With r²SCAN-D4//ωB97X-D3(BJ), we obtain for e + SiH2(PH3) → H + SiH(PH3)+ + 2e (dissociative ionization, gas phase) (remark: not checked against measurements) a 0 K thermochemical threshold energy of 10.25 eV. With ωB97M-V//ωB97X-D3(BJ), we obtain for e + SiFClBrI → F + SiClBrI+ + 2e (dissociative ionization, gas phase) (remark: not checked against measurements) a 0 K thermochemical threshold energy of 13.88 eV. With PBE0-D3(BJ)//ωB97X-D3(BJ), we obtain for the gas-phase ion-pair formation e⁻ + Mo(CO)(CNMe) → Mo(CO)⁺ + CNMe⁻ (as loosely held pieces) + e⁻ (CNMe: methyl isocyanide) (remark: not checked against measurements; a ground state's spin is unsure) a 0 K thermochemical threshold energy of 8.64 eV. With PBE0-D3(BJ)//ωB97X-D3(BJ), we obtain for the gas-phase ion-pair formation e⁻ + C2HCl3 → CHClCCl⁺ + Cl⁻ + e⁻ (parent molecule: trichloroethylene) (remark: not checked against measurements) a 0 K thermochemical threshold energy of 8.96 eV. With CCSD(T)//ωB97X-D3(BJ), we obtain for dissociative electron attachment to gas-phase HfOI yielding HfI⁻ + O (remark: not checked against measurements) a 0 K thermochemical threshold energy of 6.78 eV. With B2GP-PLYP-D3(BJ)//ωB97X-D3(BJ), we obtain for the gas-phase dissociative electron attachment e⁻ + ReO2(NMe2) → ReO(NMe2) + O⁻ (remark: not checked against measurements) a 0 K thermochemical threshold energy of 6.14 eV. Calculations on the electron-attachment-induced cleavage of vapor-phase PFCl into neutral PCl and the atomic fluorine anion with B2GP-PLYP-D3(BJ)//ωB97X-D3(BJ) (remark: not checked against measurements) yield a 0 K thermochemical threshold energy of 1.42 eV. Calculations on the gas-phase dissociative ionization e⁻ + Co(C2H4)2 → Co(C2H4) + C2H4⁺ + 2 e⁻ with PBE0-D3(BJ)//ωB97X-D3(BJ) (remark: not checked against measurements; a ground state's spin is unsure) yield a 0 K thermochemical threshold energy of 11.98 eV. With PBE0-D3(BJ)//ωB97X-D3(BJ), we obtain for the reaction Mo(NH3)(g) + e⁻ → Mo⁻(g) + NH3(g) (remark: not checked against measurements; a ground state's spin is unsure) a 0 K thermochemical threshold energy of -0.11 eV. With ωB97M-V//ωB97X-D3(BJ), we obtain for the gas-phase dissociative ionization e⁻ + RuI2(CO) → RuI(CO) + I⁺ + 2 e⁻ (remark: not checked against measurements; includes a large, rough spin-orbit shift; a ground state's spin is unsure) a 0 K thermochemical threshold energy of 12.60 eV. With r²SCAN-D4//ωB97X-D3(BJ), we obtain for the gas-phase dissociative ionization e⁻ + ZnCl(hmds) → Zn(hmds)⁺ + Cl + 2 e⁻ (hmds: bis(trimethylsilyl)amido) (remark: not checked against measurements) a 0 K thermochemical threshold energy of 11.89 eV. With CCSD(T)//ωB97X-D3(BJ), we obtain for dissociative electron attachment to gas-phase FCN yielding CN⁻ + F (parent molecule: cyanogen fluoride) (remark: not checked against measurements) a 0 K thermochemical threshold energy of 1.33 eV. With PBE0-D3(BJ)//ωB97X-D3(BJ), we obtain for the gas-phase dissociative electron attachment e⁻ + Ta(NtBu)F → TaF⁻ + NtBu (remark: not checked against measurements) a 0 K thermochemical threshold energy of 5.23 eV. Calculations on the reaction SnF2I(g) + e⁻ → SnF2⁺(g) + I⁻(g) + e⁻ with r²SCAN-D4//ωB97X-D3(BJ) (remark: not checked against measurements) yield a 0 K thermochemical threshold energy of 8.63 eV. Calculations on the gas-phase dissociative ionization e⁻ + ZrCl4(SMe2) → ZrCl3(SMe2)⁺ + Cl + 2 e⁻ with B2GP-PLYP-D3(BJ)//ωB97X-D3(BJ) (remark: not checked against measurements) yield a 0 K thermochemical threshold energy of 10.83 eV. Calculations on the gas-phase dissociative electron attachment e⁻ + GeH3(NiPr2) → GeH2(NiPr2) + H⁻ with B2GP-PLYP-D3(BJ)//ωB97X-D3(BJ) (remark: not checked against measurements) yield a 0 K thermochemical threshold energy of 2.74 eV.